DFT-r2SCAN run on VW (Fd-3m) finished: wavenumber of the lowest-lying optical phonon at the Brillouin zone centre (negative if imaginary) = 192.0 cm⁻¹
DFT (LDA) run on CaTa2O6 (P4/mmm) finished: wavenumber of the lowest-lying optical phonon at the Brillouin zone centre (negative if imaginary) = -57.47 cm⁻¹, direction-averaged optical dielectric constant = 5.167, n_avg (long-wavelength limit, mean over directions) = 2.273, n_e − n_o = -0.005
PET-OMAD-S (machine-learned potential) run on PdCuSn2 (Fm-3m) finished: wavenumber of the lowest-lying optical phonon at the Brillouin zone centre (negative if imaginary) = 46.71 cm⁻¹
DFT-HSE06 run on ordered Cs0.25K0.75Cl (Cmmm), +4.5% biaxial strain in the (010) plane, other dimensions held finished: wavenumber of the lowest-lying optical phonon at the Brillouin zone centre (negative if imaginary) = 43.77 cm⁻¹
DFT-PBEsol run on Hf2N2Se (Immm) finished: wavenumber of the lowest-lying optical phonon at the Brillouin zone centre (negative if imaginary) = 47.25 cm⁻¹, direction-averaged optical dielectric constant = 8.551, n_avg (long-wavelength limit, mean over directions) = 2.924
DFT-PBEsol run on MgHg3ZnTe5 (R3m), +2.4% uniaxial strain along [11-20], other dimensions held finished: wavenumber of the lowest-lying optical phonon at the Brillouin zone centre (negative if imaginary) = 17.42 cm⁻¹
DFT-r2SCAN run on δ-tungsten monocarbide, +3% biaxial strain in the (11-20) plane finished: wavenumber of the lowest-lying optical phonon at the Brillouin zone centre (negative if imaginary) = 475.3 cm⁻¹
DFT-PBEsol run on Cs2PdH6 (Fm-3m) finished: wavenumber of the lowest-lying optical phonon at the Brillouin zone centre (negative if imaginary) = 56.94 cm⁻¹, direction-averaged optical dielectric constant = 2.901, n_avg (long-wavelength limit, mean over directions) = 1.703, n_e − n_o = 0.000
DFT-r2SCAN run on TiAu4 (I4/m), +0.75% uniaxial strain along [100] finished: wavenumber of the lowest-lying optical phonon at the Brillouin zone centre (negative if imaginary) = 64.75 cm⁻¹
DFT-r2SCAN run on Zn2Ge2P2SbAs (P1), +2.4% biaxial strain in the (001) plane finished: wavenumber of the lowest-lying optical phonon at the Brillouin zone centre (negative if imaginary) = 77.36 cm⁻¹
DFT-r2SCAN run on Y6LuScO2 (Fm-3m) finished: wavenumber of the lowest-lying optical phonon at the Brillouin zone centre (negative if imaginary) = 49.25 cm⁻¹
SevenNet-l3i5 (machine-learned potential) run on MoPdNi2Ge2 (P4mm) finished: wavenumber of the lowest-lying optical phonon at the Brillouin zone centre (negative if imaginary) = 79.94 cm⁻¹
DFT-r2SCAN run on AuIn3As2Te2 (P-4m2) finished: wavenumber of the lowest-lying optical phonon at the Brillouin zone centre (negative if imaginary) = 15.72 cm⁻¹
DFT-HSE06 run on HfTi3Mo2Pt2 (I4mm) finished: wavenumber of the lowest-lying optical phonon at the Brillouin zone centre (negative if imaginary) = 65.83 cm⁻¹
DFT-PBEsol run on KLuPo2 (P63/mmc) finished: wavenumber of the lowest-lying optical phonon at the Brillouin zone centre (negative if imaginary) = 21.07 cm⁻¹, direction-averaged optical dielectric constant = 8.386, n_avg (long-wavelength limit, mean over directions) = 2.896
DFT-PBEsol run on CsKS (P4/nmm) finished: wavenumber of the lowest-lying optical phonon at the Brillouin zone centre (negative if imaginary) = 44.60 cm⁻¹, direction-averaged optical dielectric constant = 3.754, average lattice thermal conductivity at 300 K = 0.686 W/m·K, basal-plane (⊥ c) lattice thermal conductivity at T = 300 K = 0.742 W/m·K, lattice contribution to the c-axis thermal conductivity at 300 K = 0.574 W/m·K, isotopically pure lattice thermal conductivity κ_pure at 300 K, averaged over x, y and z = 0.687 W/m·K
DFT-HSE06 run on Sc3Se2S2 (C2/m) finished: wavenumber of the lowest-lying optical phonon at the Brillouin zone centre (negative if imaginary) = 102.2 cm⁻¹
DFT-r2SCAN run on Ga2Al4PNAs4 (Cm) finished: wavenumber of the lowest-lying optical phonon at the Brillouin zone centre (negative if imaginary) = 83.23 cm⁻¹
PET-MAD-S 1.6 (machine-learned potential) run on Hg3SSe2 (P3m1) finished: wavenumber of the lowest-lying optical phonon at the Brillouin zone centre (negative if imaginary) = 16.78 cm⁻¹
DFT-PBEsol run on Zr3RuCd2 (P4/mmm) finished: wavenumber of the lowest-lying optical phonon at the Brillouin zone centre (negative if imaginary) = 63.30 cm⁻¹
PET-OMat-S (machine-learned potential) run on Rh6CuNiAl4 (I4/mmm), -0.75% biaxial strain in the (100) plane finished: wavenumber of the lowest-lying optical phonon at the Brillouin zone centre (negative if imaginary) = 74.61 cm⁻¹
PET-OMat-S (machine-learned potential) run on MgZn5S4Se2 (P3m1) finished: wavenumber of the lowest-lying optical phonon at the Brillouin zone centre (negative if imaginary) = 32.71 cm⁻¹, average lattice thermal conductivity at 300 K = 10.32 W/m·K, basal-plane (⊥ c) lattice thermal conductivity at T = 300 K = 11.47 W/m·K, lattice contribution to the c-axis thermal conductivity at 300 K = 8.013 W/m·K, isotopically pure lattice thermal conductivity κ_pure at 300 K, averaged over x, y and z = 10.76 W/m·K
DFT-HSE06 run on Hf2VIn (P4/mmm) finished: wavenumber of the lowest-lying optical phonon at the Brillouin zone centre (negative if imaginary) = 90.20 cm⁻¹
PET-OMat-S (machine-learned potential) run on FeGe2 (I4/mcm), -2.4% uniaxial strain along [001] finished: wavenumber of the lowest-lying optical phonon at the Brillouin zone centre (negative if imaginary) = 138.1 cm⁻¹